[HSE12s] Mn3HgTe4 [P1]: computed band gap = 1.93 eV
[rev-vdW-DF2] Sn2HfTe6 [C2/m], lattice fixed to that of Sn2TiTe6: computed band gap = 0.00 eV
[HSE] GaAlNAs [R3m], +3.6% shear strain between [0001] and [11-20]: computed band gap = 0.00 eV
[r²SCAN] HfCuAl2 [P4/mmm]: computed band gap = 0.00 eV
[HSE] Hg2MnZnS2Se2 [P1], +3% biaxial strain in the (001) plane, other dimensions held: computed band gap = 1.19 eV
[BEEF-vdW] open-framework Si (Si24): computed band gap = 0.67 eV [expt.: band gap = 1.35 eV (Si24, quasi-direct)]
[DSH] Ca2GeSe3 [P-3m1]: computed band gap = 2.36 eV
[HSE] Sc3PtIn2 [P4/mmm]: computed band gap = 0.00 eV
[HSE] CaPdRuSi2 [F222]: computed band gap = 0.00 eV
[TPSS] MgAs2O6 [P-31m], uniaxial [11-20] strain of -2.4%: computed band gap = 3.19 eV
[HSE] Gd3ScO [Pm-3m], +2.4% (001) biaxial strain (remark: not the ground state): computed band gap = 0.00 eV
[HSE] KAg3ZrSe4 [P-43m], +0.8% uniaxial strain along [110]: computed band gap = 2.09 eV
[BEEF-vdW] BaSr2Ca3As6 [R32]: computed band gap = 0.00 eV
[MS-B86bl] Ta2W2Ru [C2/m]: computed band gap = 0.00 eV
[DD-PBE0] Al3AsSb2 [P3m1], at 1 GPa: computed band gap = 0.88 eV
[PBE0] wurtzite AlN [P63mc], +2.25% shear strain between [0001] and [1-100]: computed band gap = 6.48 eV [expt.: unstrained AlN (hexagonal, P63mc): band gap = 6.0 eV]